Simulation summary

Task: estimate the r2SCAN result for Lu3AlO6 in Cmc21.
Answer: Lu RMS displacement per axis at 0 K 0.029 Å, Al RMS displacement per axis at 0 K 0.042 Å and O RMS displacement per axis at 0 K 0.053 Å

Q: What does r2SCAN+U give for NiSeO3 in Pnma?
A: The Ni RMS displacement per axis at 0 K is 0.041 Å, the Se RMS displacement per axis at 0 K is 0.035 Å and the O RMS displacement per axis at 0 K is 0.055 Å.

Q: What does r2SCAN give for K2Pd3S4 in Fddd?
A: The K RMS displacement per axis at 0 K is 0.075 Å, the Pd RMS displacement per axis at 0 K is 0.042 Å and the S RMS displacement per axis at 0 K is 0.055 Å.

Task: estimate the r2SCAN+rVV10 result for Cu2MnSnTe4 in I-42m.
Answer: Cu RMS displacement per axis at 0 K 0.053 Å, Mn RMS displacement per axis at 0 K 0.052 Å, Sn RMS displacement per axis at 0 K 0.041 Å and Te RMS displacement per axis at 0 K 0.041 Å

Task: estimate the r2SCAN+U result for Mn2InTaO6 in R3.
Answer: Mn RMS displacement per axis at 0 K 0.044 Å, In RMS displacement per axis at 0 K 0.032 Å, Ta RMS displacement per axis at 0 K 0.027 Å and O RMS displacement per axis at 0 K 0.056 Å

Q: What does r2SCAN give for BaSr2CuF8 in P-1?
A: The Ba RMS displacement per axis at 0 K is 0.038 Å, the Sr RMS displacement per axis at 0 K is 0.042 Å, the Cu RMS displacement per axis at 0 K is 0.047 Å and the F RMS displacement per axis at 0 K is 0.068 Å.

Task: estimate the r2SCAN result for Ba3Mo2O9 in R-3c.
Answer: Ba RMS displacement per axis at 0 K 0.040 Å, Mo RMS displacement per axis at 0 K 0.038 Å and O RMS displacement per axis at 0 K 0.063 Å

Q: What does r2SCAN+U give for γ-manganese dioxide in C2/m?
A: The Mn RMS displacement per axis at 0 K is 0.034 Å and the O RMS displacement per axis at 0 K is 0.050 Å.

Task: estimate the r2SCAN result for magnesium molybdate in Cmcm.
Answer: Mg RMS displacement per axis at 0 K 0.052 Å, Mo RMS displacement per axis at 0 K 0.034 Å and O RMS displacement per axis at 0 K 0.059 Å

Q: What does r2SCAN give for Zn2SiO5 in Imm2?
A: The Zn RMS displacement per axis at 0 K is 0.043 Å, the Si RMS displacement per axis at 0 K is 0.042 Å and the O RMS displacement per axis at 0 K is 0.061 Å.

Task: estimate the r2SCAN result for BeCdSi2P4 in I-4.
Answer: Be RMS displacement per axis at 0 K 0.070 Å, Cd RMS displacement per axis at 0 K 0.041 Å, Si RMS displacement per axis at 0 K 0.047 Å and P RMS displacement per axis at 0 K 0.047 Å

Q: What does r2SCAN+U give for Ni3PtO2(BO3)2 in C2/m?
A: The Ni RMS displacement per axis at 0 K is 0.038 Å, the Pt RMS displacement per axis at 0 K is 0.024 Å, the B RMS displacement per axis at 0 K is 0.050 Å and the O RMS displacement per axis at 0 K is 0.051 Å.

Q: What does r2SCAN+rVV10 give for vacancy-ordered double perovskite cesium hexachlorostannate(IV) in Fm-3m?
A: The Cs RMS displacement per axis at 0 K is 0.050 Å, the Sn RMS displacement per axis at 0 K is 0.042 Å and the Cl RMS displacement per axis at 0 K is 0.063 Å.

Task: estimate the r2SCAN result for yttrium oxytungstate in P212121.
Answer: Y RMS displacement per axis at 0 K 0.036 Å, W RMS displacement per axis at 0 K 0.027 Å and O RMS displacement per axis at 0 K 0.056 Å

Q: What does r2SCAN give for monoclinic yttrium(III) oxide?
A: The Y RMS displacement per axis at 0 K is 0.035 Å and the O RMS displacement per axis at 0 K is 0.057 Å.

Task: estimate the r2SCAN result for CuScSnS4 in Imma.
Answer: Cu RMS displacement per axis at 0 K 0.052 Å, Sc RMS displacement per axis at 0 K 0.049 Å, Sn RMS displacement per axis at 0 K 0.038 Å and S RMS displacement per axis at 0 K 0.050 Å

Q: What does r2SCAN give for Cd2GeSiP4 in I-4?
A: The Cd RMS displacement per axis at 0 K is 0.044 Å, the Ge RMS displacement per axis at 0 K is 0.040 Å, the Si RMS displacement per axis at 0 K is 0.048 Å and the P RMS displacement per axis at 0 K is 0.049 Å.

Q: What does r2SCAN give for D03 LaMg3?
A: The La RMS displacement per axis at 0 K is 0.040 Å and the Mg RMS displacement per axis at 0 K is 0.065 Å.

Q: What does r2SCAN give for Cu2HgO4 in I41/a?
A: The Cu RMS displacement per axis at 0 K is 0.037 Å, the Hg RMS displacement per axis at 0 K is 0.033 Å and the O RMS displacement per axis at 0 K is 0.057 Å.

Q: What does r2SCAN give for Mn2GaCr3S8 in R-3m?
A: The Mn RMS displacement per axis at 0 K is 0.046 Å, the Ga RMS displacement per axis at 0 K is 0.044 Å, the Cr RMS displacement per axis at 0 K is 0.041 Å and the S RMS displacement per axis at 0 K is 0.048 Å.

Q: What does r2SCAN give for Al4GeO8 in C2/m?
A: The Al RMS displacement per axis at 0 K is 0.042 Å, the Ge RMS displacement per axis at 0 K is 0.032 Å and the O RMS displacement per axis at 0 K is 0.050 Å.

Q: What does r2SCAN give for L12 Mn3Rh in Pm-3m?
A: The Mn RMS displacement per axis at 0 K is 0.042 Å and the Rh RMS displacement per axis at 0 K is 0.035 Å.

Task: estimate the r2SCAN result for Zr2Ge in P-62m.
Answer: Zr RMS displacement per axis at 0 K 0.035 Å and Ge RMS displacement per axis at 0 K 0.039 Å

Task: estimate the r2SCAN result for PrCu2Si2 in I4/mmm.
Answer: Pr RMS displacement per axis at 0 K 0.032 Å, Cu RMS displacement per axis at 0 K 0.045 Å and Si RMS displacement per axis at 0 K 0.048 Å